First-principles data

1. Ba2Ga2O5 in #12: HSE06+BSE BSE refractive index at 589 nm 2.038
2. BiLu2O6Sb in #146, ε_biax = +1% in the (0001) plane, all other strains zero: HSE06+BSE BSE refractive index at 589 nm 2.356